Calculated properties

At the transition-state theory on optB88-vdW//r²SCAN+rVV10 level, bis(cyclopentadienyl)ruthenium adsorbed on a full inhibitor layer of aniline (bound by aniline → C6H6N* + ½ H2; 4.5 per nm²), less one molecule per cell, on TiN(100) (clean surface) (1.78 nm² surface unit cell) (remark: not checked against measurements; with estimated vibrations) shows an Ea(molecular desorption, 250 °C) in the Arrhenius rate law of 1.39 eV, a lg(k_des/s⁻¹), molecular desorption, T = 150 °C of -0.3, a lg(k_des/s⁻¹), molecular desorption, T = 250 °C of 2.9 and a lg(k_des/s⁻¹), molecular desorption, T = 350 °C of 5.0.

According to transition-state theory on rev-vdW-DF2//r²SCAN+rVV10, MoO2Cl2 adsorbed on a full inhibitor layer of butylamine (bound by BuNH2 → C4H10N* + ½ H2; 5.9 per nm²) on clean Mo(110) (1.54 nm² surface unit cell) (remark: not checked against measurements; it binds more strongly between the inhibitors; the adsorbed precursor is ionized, so this holds only at about one per cell; with estimated vibrations) has an Ea(molecular desorption, 400 °C) in the Arrhenius rate law of 0.48 eV, a lg(k_des/s⁻¹), molecular desorption, T = 250 °C of 11.8 and a lg(k_des/s⁻¹), molecular desorption, T = 400 °C of 12.8.

At the transition-state theory on r²SCAN+rVV10 level, bis(cyclopentadienyl)dihydridomolybdenum adsorbed on a full inhibitor layer of butanethiol (bound by BuSH → C4H9* + S* + ½ H2; 2.7 per nm²) on clean W(110) (1.48 nm² surface unit cell) (remark: not checked against measurements; with estimated vibrations) shows an Ea(molecular desorption, 250 °C) in the Arrhenius rate law of 0.62 eV, a log10(A_des / s⁻¹) for molecular desorption at 250 °C of 17.0, a lg(k_des/s⁻¹), molecular desorption, T = 150 °C of 9.7, a lg(k_des/s⁻¹), molecular desorption, T = 250 °C of 11.1 and a lg(k_des/s⁻¹), molecular desorption, T = 350 °C of 12.0.

At the transition-state theory on ωB97M-V//r²SCAN+rVV10 level, HfCl4 adsorbed on a full inhibitor layer of bis(dimethylamino)dimethylsilane (bound by SiMe2(NMe2)2 + H* → SiC4H12N* + C2H7N; 1.7 per nm²), less one molecule per cell, on OH-terminated amorphous HfO₂ (6.7 OH nm⁻²) (1.19 nm² surface unit cell) (remark: not checked against measurements; one patch of a glass that a learned potential made; with estimated vibrations) shows an Ea(molecular desorption, 250 °C) in the Arrhenius rate law of 2.25 eV, a lg(k_des/s⁻¹), molecular desorption, T = 150 °C of -8.7, a lg(k_des/s⁻¹), molecular desorption, T = 250 °C of -3.5 and a lg(k_des/s⁻¹), molecular desorption, T = 350 °C of 0.0.

According to transition-state theory on optB88-vdW//r²SCAN+rVV10, HfCl4 adsorbed on a full inhibitor layer of acetylacetone (enol) (bound by Hacac + NH2* → C5H7O2* + NH3; 3.4 per nm²), less one molecule per cell, on amorphous Si₃N₄ with 4.3 NH₂ and 4.3 NH per 100 Å² of surface (1.16 nm² surface unit cell) (remark: not checked against measurements; one patch of a glass that a learned potential made; the slab has a lower form; with estimated vibrations) has an Ea(molecular desorption, 250 °C) in the Arrhenius rate law of 1.56 eV, a lg(k_des/s⁻¹), molecular desorption, T = 150 °C of 0.2, a lg(k_des/s⁻¹), molecular desorption, T = 250 °C of 3.8 and a lg(k_des/s⁻¹), molecular desorption, T = 350 °C of 6.2.

At the transition-state theory on rev-vdW-DF2//r²SCAN+rVV10 level, (cyclopentadienyl)tris(dimethylamido)hafnium adsorbed on a full inhibitor layer of 1,2,4-triazole (bound by triazole + OH* → C2H2N3* + H2O; 3.4 per nm²), less one molecule per cell, on OH-terminated amorphous SiO₂ (4.1 OH nm⁻²) (1.45 nm² surface unit cell) (remark: not checked against measurements; one patch of a glass that a learned potential made; the slab has a lower form; with estimated vibrations) shows an Ea(molecular desorption, 250 °C) in the Arrhenius rate law of 0.75 eV, a lg(k_des/s⁻¹), molecular desorption, T = 150 °C of 10.2, a lg(k_des/s⁻¹), molecular desorption, T = 250 °C of 11.9 and a lg(k_des/s⁻¹), molecular desorption, T = 350 °C of 13.1.

At the transition-state theory on ωB97M-V//r²SCAN+rVV10 level, Mo(CO)6 adsorbed on a full inhibitor layer of acetylacetone (enol) (bound by Hacac + OH* → C5H7O2* + H2O; 3.6 per nm²) on OH-terminated amorphous Al₂O₃ (7.2 OH nm⁻²) (1.11 nm² surface unit cell) (remark: not checked against measurements; one patch of a glass that a learned potential made; the slab has a lower form; with estimated vibrations) shows an Ea(molecular desorption, 250 °C) in the Arrhenius rate law of 0.42 eV, a lg(k_des/s⁻¹), molecular desorption, T = 150 °C of 11.5, a lg(k_des/s⁻¹), molecular desorption, T = 250 °C of 12.4 and a lg(k_des/s⁻¹), molecular desorption, T = 350 °C of 13.0.

At the transition-state theory on r²SCAN+rVV10 level, tricarbonyl(trimethylenemethane)ruthenium adsorbed on a full inhibitor layer of acetic acid (bound by AcOH + OH* → C2H3O2* + H2O; 3.9 per nm²) on amorphous Ta2O5 with 4.7 OH per nm² (1.27 nm² cell) (remark: not checked against measurements; one patch of a glass that a learned potential made; the slab has a lower form; with estimated vibrations) shows an Ea(molecular desorption, 250 °C) in the Arrhenius rate law of 0.76 eV, a log10(A_des / s⁻¹) for molecular desorption at 250 °C of 17.6, a lg(k_des/s⁻¹), molecular desorption, T = 150 °C of 8.4, a lg(k_des/s⁻¹), molecular desorption, T = 250 °C of 10.2 and a lg(k_des/s⁻¹), molecular desorption, T = 350 °C of 11.4.

At the transition-state theory on optB88-vdW//r²SCAN+rVV10 level, tricarbonyl(1,3-cyclohexadiene)ruthenium adsorbed on a full inhibitor layer of acetylacetone (enol) (bound by Hacac → C5H7O2* + ½ H2; 2.5 per nm²) on clean Ru(0001) (1.57 nm² surface unit cell) (remark: not checked against measurements; with estimated vibrations) shows an Ea(molecular desorption, 250 °C) in the Arrhenius rate law of 0.79 eV, a lg(k_des/s⁻¹), molecular desorption, T = 150 °C of 8.6, a lg(k_des/s⁻¹), molecular desorption, T = 250 °C of 10.4 and a lg(k_des/s⁻¹), molecular desorption, T = 350 °C of 11.6.

At the transition-state theory on r²SCAN+rVV10 level, HfCl4 adsorbed on a full inhibitor layer of (dimethylamino)trimethylsilane (bound by SiMe3(NMe2) → SiC5H14N* + ½ H2; 2.0 per nm²), less one molecule per cell, on clean Cu(100) (1.01 nm² surface unit cell) (remark: not checked against measurements; with estimated vibrations) shows an Ea(molecular desorption, 250 °C) in the Arrhenius rate law of 1.81 eV, a log10(A_des / s⁻¹) for molecular desorption at 250 °C of 16.6, a lg(k_des/s⁻¹), molecular desorption, T = 150 °C of -5.0, a lg(k_des/s⁻¹), molecular desorption, T = 250 °C of -0.8 and a lg(k_des/s⁻¹), molecular desorption, T = 350 °C of 2.0.

At the transition-state theory on rev-vdW-DF2//r²SCAN+rVV10 level, MoCl5 adsorbed on a full inhibitor layer of trimethoxy(propyl)silane (bound by Si(nPr)(OMe)3 + H* → SiC5H13O2* + CH4O; 2.0 per nm²) on OH-terminated amorphous TiO₂ (4.1 OH nm⁻²) (1.46 nm² surface unit cell) (remark: not checked against measurements; one patch of a glass that a learned potential made; with estimated vibrations) shows an Ea(molecular desorption, 400 °C) in the Arrhenius rate law of 0.54 eV, a lg(k_des/s⁻¹), molecular desorption, T = 250 °C of 11.3, a lg(k_des/s⁻¹), molecular desorption, T = 400 °C of 12.5 and a lg(k_des/s⁻¹), molecular desorption, T = 550 °C of 13.2.

According to transition-state theory on r²SCAN+rVV10, tetrakis(dimethylamido)hafnium adsorbed on a full inhibitor layer of butanal (bound by butanal → C4H7O* + H*; 3.8 per nm²), less one molecule per cell, on bare TiSi₂ (C54) (001) (1.57 nm² surface unit cell) (remark: not checked against measurements; the inhibitors move aside, over an unknown barrier; the slab has a lower form; with estimated vibrations) has an Ea(molecular desorption, 250 °C) in the Arrhenius rate law of 1.02 eV, a log10(A_des / s⁻¹) for molecular desorption at 250 °C of 19.1, a lg(k_des/s⁻¹), molecular desorption, T = 150 °C of 7.0, a lg(k_des/s⁻¹), molecular desorption, T = 250 °C of 9.3 and a lg(k_des/s⁻¹), molecular desorption, T = 350 °C of 10.9.

According to transition-state theory on HSE06-D3(BJ)//r²SCAN+rVV10, bis(ethylcyclopentadienyl)ruthenium adsorbed on a full inhibitor layer of (dimethylamino)trimethylsilane (bound by SiMe3(NMe2) + H* → SiC3H9* + C2H7N; 2.8 per nm²) on native copper oxide modeled as Cu₂O(100) with 5.6 bridging OH nm⁻² (1.43 nm² surface unit cell) (remark: not checked against measurements; with estimated vibrations) has an Ea(molecular desorption, 250 °C) in the Arrhenius rate law of 0.65 eV, a lg(k_des/s⁻¹), molecular desorption, T = 150 °C of 10.5, a lg(k_des/s⁻¹), molecular desorption, T = 250 °C of 12.0 and a lg(k_des/s⁻¹), molecular desorption, T = 350 °C of 13.0.

At the transition-state theory on ωB97M-V//r²SCAN+rVV10 level, HfCl4 adsorbed on (0001)-oriented hexagonal La₂O₃ with a hydroxyl-terminated surface carrying 10.0 OH sites per nm² (1.20 nm² surface unit cell) (remark: not checked against measurements; includes a rearrangement of the surface; the slab has a lower form; the surface has many forms, and lower ones may exist) shows an Ea(molecular desorption, 250 °C) in the Arrhenius rate law of 3.91 eV, a lg(k_des/s⁻¹), molecular desorption, T = 150 °C of -27.6, a lg(k_des/s⁻¹), molecular desorption, T = 250 °C of -18.7, a lg(k_des/s⁻¹), molecular desorption, T = 350 °C of -12.7 and a lg(k_des/s⁻¹), molecular desorption, T = 450 °C of -8.3.

At the transition-state theory on rev-vdW-DF2//r²SCAN+rVV10 level, aniline adsorbed on clean Rh(111) (0.99 nm² surface unit cell) (remark: this method missed its lab check on desorption; its electronic state is in doubt; r2SCAN+rVV10's magnetism here may be an artefact) shows an Ea(molecular desorption, 250 °C) in the Arrhenius rate law of 2.82 eV, a lg(k_des/s⁻¹), molecular desorption, T = 150 °C of -13.8, a lg(k_des/s⁻¹), molecular desorption, T = 250 °C of -7.4, a lg(k_des/s⁻¹), molecular desorption, T = 350 °C of -3.0 and a lg(k_des/s⁻¹), molecular desorption, T = 450 °C of 0.1.

According to transition-state theory on r²SCAN+rVV10, H2O adsorbed on a full inhibitor layer of bis(dimethylamino)dimethylsilane (bound by SiMe2(NMe2)2 + H* → SiC4H12N* + C2H7N; 2.3 per nm²) on hydroxylated monoclinic ZrO2(-111), with 4.5 bridging OH per nm² (1.33 nm² cell) (remark: this method missed its lab check on layers' densities and losses) has an Ea(molecular desorption, 250 °C) in the Arrhenius rate law of 0.95 eV, a log10(A_des / s⁻¹) for molecular desorption at 250 °C of 16.6, a lg(k_des/s⁻¹), molecular desorption, T = 150 °C of 5.3, a lg(k_des/s⁻¹), molecular desorption, T = 250 °C of 7.5, a lg(k_des/s⁻¹), molecular desorption, T = 350 °C of 8.9 and a lg(k_des/s⁻¹), molecular desorption, T = 450 °C of 10.0.